Simulation summary

We ran SevenNet-l3i5 (machine-learned potential) on the point defect Te_Sb (site 2 of 5) in monoclinic BeSb2 [C2/c] (1 in 32) and found that its substitution energy is -0.5 eV. When the point defect Au_Ir in monoclinic CuIr2Mg3 [C2/m] (1 in 8) is calculated with DFT-r2SCAN, the substitution energy is -0.3 eV. We ran DFT-r2SCAN on the point defect N_O (next to 5 Hf and 1 Zr) in triclinic ZrHf3O [P1] (1 in 6) and found that its substitution energy is 1.6 eV. When the point defect Sn_Bi in rhombohedral AlBiF6 [R-3] (1 in 4) is calculated with r2SCAN+rVV10, the substitution energy is 0.9 eV. When the point defect Bi_In (next to 2 In and 10 Sr) in monoclinic In3Sr7O2 [P2/m] (1 in 6) is calculated with DFT-PBEsol, the substitution energy is -0.8 eV. We ran BEEF-vdW on the point defect Bi_Ni in B20 NiSi (1 in 16) (remark: doubtful: it includes the strain energy of another functional's geometry) and found that its substitution energy is 5.4 eV. When the point defect H_N (next to 2 Nb and 4 Ta) in monoclinic Nb2TaN3 [P2_1/m] (1 in 12) is calculated with DFT-PBEsol, the substitution energy is 3.2 eV. When the point defect Al_Fe (next to 2 Co, 4 Fe, 2 Ni and 4 Pt) in orthorhombic Ni3Pt4Co3Fe6 [Cmmm] (1 in 12) is calculated with DFT-HSE06 (remark: doubtful: it includes the strain energy of another functional's geometry), the substitution energy is -1.0 eV. When Ta substituting for W in NbW3CN3 [P-6m2] (1 in 9) is calculated with DFT-r2SCAN, the substitution energy is -2.0 eV. When the point defect Ta_Mg (3-fold site) in hexagonal Mg3BN3 [P6_3/mmc] (1 in 24) is calculated with DFT-HSE06, the substitution energy is 2.7 eV. When the point defect Sn_Ag in rhombohedral Ag3NO3Se [R3c] (1 in 12) is calculated with DFT-r2SCAN, the substitution energy is 0.4 eV. We ran DFT-r2SCAN on the point defect Pt_Pd in tetragonal Pd2SrGeP [I4mm] (1 in 10) and found that its substitution energy is 0.0 eV. When Mn substituting for In (site 2 of 2) in monoclinic InVO4 [C2/m] (1 in 4) is calculated with DFT-HSE06, the substitution energy is 0.0 eV. We ran DFT-HSE06 on Ta substituting for Hf (site 2 of 2) in Hf2ZrTi3N6 [P3m1] (1 in 8) (remark: doubtful: it includes the strain energy of another functional's geometry) and found that its substitution energy is 0.9 eV. When Al substituting for Sn in Au2Cu2Sn [P4/mbm] (1 in 6) is calculated with r2SCAN+SOC (remark: doubtful: it includes the strain energy of another functional's geometry), the substitution energy is -0.5 eV. We ran DFT (LDA) on the point defect Au_Cu in tetragonal SnCuAg2Se4 [I-4] (1 in 4) (remark: doubtful: it includes the strain energy of another functional's geometry) and found that its substitution energy is 0.7 eV. We ran DFT-HSE06 on W substituting for Mo in ZrMo2B4 [C2/m] (1 in 10) and found that its substitution energy is 0.2 eV. When the point defect Sn_In in cubic In2Zn [Fm-3m] (1 in 16) is calculated with DFT-PBEsol, the substitution energy is 0.0 eV. We ran DFT-PBEsol on N substituting for O (next to 2 Ti) in Sr3ScTi2O9 [P-3m1] (1 in 18) and found that its substitution energy is 4.8 eV. We ran DFT-PBEsol on the point defect Cd_Ca in tetragonal Pt3Sc2Ca [P4/mmm] (1 in 4) and found that its substitution energy is 0.9 eV. We ran BEEF-vdW on the point defect In_Zn in monoclinic ZnCd3S3Se [Cm] (1 in 4) (remark: doubtful: it includes the strain energy of another functional's geometry) and found that its substitution energy is 1.0 eV. When the point defect Sn_Bi in rhombohedral Bi2CaLi2Na2 [R-3m] (1 in 8) is calculated with DFT-HSE06, the substitution energy is 1.5 eV. When the point defect B_Ge in orthorhombic CuGeO3 (1 in 8) is calculated with r2SCAN+rVV10 (remark: not the ground state; doubtful: it includes the strain energy of another functional's geometry), the substitution energy is -0.4 eV. We ran DFT-r2SCAN on Pt substituting for Ir in Mo3Ir [Pm-3n] (1 in 8) and found that its substitution energy is 0.0 eV. When Ag substituting for Cu in KNa2Cu3P2 [R-3m] (1 in 12) is calculated with MACE-MPA-0 (machine-learned potential), the substitution energy is 0.2 eV. When the point defect Cu_Li (13-fold site) in trigonal Li2Sb [P31c] (1 in 36) is calculated with DFT-HSE06 (remark: doubtful), the substitution energy is 1.3 eV. When Fe substituting for Co in MgLa2CoC [P4/mmm] (1 in 6) is calculated with r2SCAN-L (remark: doubtful: it includes the strain energy of another functional's geometry), the substitution energy is 0.3 eV. When the point defect Zn_Si in thortveitite-type Y2Si2O7 (1 in 6) is calculated with DFT-r2SCAN, the substitution energy is 9.7 eV. When the point defect Nb_Ti in tetragonal CoFeTi2Sb2 [P-4m2] (1 in 8) is calculated with DFT-PBEsol, the substitution energy is 0.0 eV. We ran DFT-r2SCAN on the point defect Ti_V in hexagonal Rh6WV [P-6m2] (1 in 6) and found that its substitution energy is -1.1 eV. We ran r2SCAN+D3(BJ)-ATM on the point defect Cd_Sb in tetragonal InCa4Sb [P4/mmm] (1 in 4) and found that its substitution energy is 3.3 eV. When Se substituting for S (6-fold site) in ikunolite (Bi4S3) [R-3m] (1 in 12) is calculated with rVV10, the substitution energy is 0.3 eV.